NaZnF3 [Pnma], at 300 K by r2SCAN → lattice thermal conductivity 2.3 W/(m K), isotopically pure lattice thermal conductivity 2.4 W/(m K), lattice thermal conductivity in 100 nm grains 2.1 W/(m K), lattice thermal diffusivity 0.74 mm²/s, isochoric heat capacity 3.17 MJ/(m³ K), heat capacity weighted anharmonic linewidth percent of frequency 6.6
InPSe2S2 [P1, No. 1], absolute temperature 600 K by r2SCAN+rVV10 → lattice thermal conductivity 1.4 W/(m K), isotopically pure lattice thermal conductivity 1.4 W/(m K), lattice thermal conductivity in 100 nm grains 1.0 W/(m K), lattice thermal diffusivity 0.89 mm²/s, isochoric heat capacity 1.55 MJ/(m³ K), heat capacity weighted anharmonic linewidth percent of frequency 3.4
Cs2Ti(IO3)6 [R-3, No. 148], absolute temperature 300 K by r2SCAN → lattice thermal conductivity 1.0 W/(m K), isotopically pure lattice thermal conductivity 1.0 W/(m K), lattice thermal conductivity in 100 nm grains 0.90 W/(m K), lattice thermal diffusivity 0.54 mm²/s, isochoric heat capacity 1.90 MJ/(m³ K), heat capacity weighted anharmonic linewidth percent of frequency 3.7
trinickel boride (Ni3B) [Pnma, No. 62], absolute temperature 600 K by r2SCAN (remark: metallic, and in good metals electrons carry most of the heat; by r2SCAN, their part is 43 W/(m K) at 300 K; the lattice part leaves out scattering by electrons, so may be too high) → lattice thermal conductivity (a) 3.5 W/(m K), lattice thermal conductivity (b) 4.1 W/(m K), lattice thermal conductivity (c) 2.8 W/(m K)